* lacunar spinel V₄GeSe₈ (F-43m): HSE06 largest local spin magnetic moment μ_spin 1.624 μB
* MnBiSe₂Br, (001)-oriented film, with a thickness of about 13 Å: r2SCAN (remark: not the ground state) largest local spin magnetic moment μ_spin 4.508 μB